First-principles data

At the r²SCAN level, enargite-type Cu3SbS4 shows a one-dimensional r.m.s. amplitude of vibration of copper atoms at 298 K of 0.124 Å, a one-dimensional r.m.s. amplitude of vibration of antimony atoms at 298 K of 0.091 Å and a one-dimensional r.m.s. amplitude of vibration of sulfur atoms at 298 K of 0.100 Å.
At the r²SCAN level, Ba1 Ga1 H1 Sn1 [No. 156] shows a one-dimensional r.m.s. amplitude of vibration of barium atoms at 298 K of 0.105 Å, a one-dimensional r.m.s. amplitude of vibration of gallium atoms at 298 K of 0.102 Å, a one-dimensional r.m.s. amplitude of vibration of tin atoms at 298 K of 0.097 Å and a one-dimensional r.m.s. amplitude of vibration of hydrogen atoms at 298 K of 0.162 Å.
According to r²SCAN, Al4 Ba1 O7 [No. 15] has a one-dimensional r.m.s. amplitude of vibration of barium atoms at 298 K of 0.091 Å, a one-dimensional r.m.s. amplitude of vibration of aluminum atoms at 298 K of 0.070 Å and a one-dimensional r.m.s. amplitude of vibration of oxygen atoms at 298 K of 0.090 Å.
According to r²SCAN, apatite-type Ba2La3Si3O12F has a one-dimensional r.m.s. amplitude of vibration of barium atoms at 298 K of 0.085 Å, a one-dimensional r.m.s. amplitude of vibration of lanthanum atoms at 298 K of 0.073 Å, a one-dimensional r.m.s. amplitude of vibration of silicon atoms at 298 K of 0.069 Å, a one-dimensional r.m.s. amplitude of vibration of oxygen atoms at 298 K of 0.096 Å and a one-dimensional r.m.s. amplitude of vibration of fluorine atoms at 298 K of 0.131 Å.
At the r²SCAN level, zinc-blende CdS [F-43m] shows a one-dimensional r.m.s. amplitude of vibration of cadmium atoms at 298 K of 0.133 Å and a one-dimensional r.m.s. amplitude of vibration of sulfur atoms at 298 K of 0.118 Å.
At the r²SCAN+rVV10 level, ordered In0.5Al0.5Sb [No. 115] shows a one-dimensional r.m.s. amplitude of vibration of indium atoms at 298 K of 0.118 Å, a one-dimensional r.m.s. amplitude of vibration of aluminum atoms at 298 K of 0.113 Å and a one-dimensional r.m.s. amplitude of vibration of antimony atoms at 298 K of 0.107 Å.
According to r²SCAN+rVV10, BaAl2Se4 [Cccm] has a one-dimensional r.m.s. amplitude of vibration of barium atoms at 298 K of 0.120 Å, a one-dimensional r.m.s. amplitude of vibration of aluminum atoms at 298 K of 0.107 Å and a one-dimensional r.m.s. amplitude of vibration of selenium atoms at 298 K of 0.110 Å.
According to r²SCAN+U, olivine MgNiSiO4 has a one-dimensional r.m.s. amplitude of vibration of magnesium atoms at 298 K of 0.072 Å, a one-dimensional r.m.s. amplitude of vibration of nickel atoms at 298 K of 0.065 Å, a one-dimensional r.m.s. amplitude of vibration of silicon atoms at 298 K of 0.058 Å and a one-dimensional r.m.s. amplitude of vibration of oxygen atoms at 298 K of 0.070 Å.
At the r²SCAN level, NiAs-type NiTe [P63/mmc] shows a one-dimensional r.m.s. amplitude of vibration of nickel atoms at 298 K of 0.102 Å and a one-dimensional r.m.s. amplitude of vibration of tellurium atoms at 298 K of 0.084 Å.
According to r²SCAN, Ir1 O12 Sr4 Ti3 [No. 83] has a one-dimensional r.m.s. amplitude of vibration of strontium atoms at 298 K of 0.081 Å, a one-dimensional r.m.s. amplitude of vibration of titanium atoms at 298 K of 0.062 Å, a one-dimensional r.m.s. amplitude of vibration of iridium atoms at 298 K of 0.045 Å and a one-dimensional r.m.s. amplitude of vibration of oxygen atoms at 298 K of 0.087 Å.
At the r²SCAN+U level, NaMo2(PO4)3 [C2] shows a one-dimensional r.m.s. amplitude of vibration of sodium atoms at 298 K of 0.145 Å, a one-dimensional r.m.s. amplitude of vibration of molybdenum atoms at 298 K of 0.064 Å, a one-dimensional r.m.s. amplitude of vibration of phosphorus atoms at 298 K of 0.068 Å and a one-dimensional r.m.s. amplitude of vibration of oxygen atoms at 298 K of 0.108 Å.
According to r²SCAN, ordered AgGa0.5Al0.5S2 [No. 82] has a one-dimensional r.m.s. amplitude of vibration of silver atoms at 298 K of 0.166 Å, a one-dimensional r.m.s. amplitude of vibration of gallium atoms at 298 K of 0.104 Å, a one-dimensional r.m.s. amplitude of vibration of aluminum atoms at 298 K of 0.101 Å and a one-dimensional r.m.s. amplitude of vibration of sulfur atoms at 298 K of 0.112 Å.